First-principles data

We ran PBEsol on tetragonal Ba3Sr3Ge2S2 (space group #115) and found that its ΔHf is -0.85 eV atom⁻¹. We ran PBEsol on monoclinic In4GaP3Sb2 (space group #8) and found that its ΔHf is -0.13 eV atom⁻¹. We ran PET-OMat-S+D3(BJ) (machine-learned potential) on triclinic Al7As3PSb3 (space group #1) and found that its ΔHf is -0.26 eV atom⁻¹. When trigonal Ta4NiS8 (space group #164) is calculated with LDA (remark: doubtful: it includes the strain energy of another functional's geometry), the ΔHf is -1.17 eV atom⁻¹.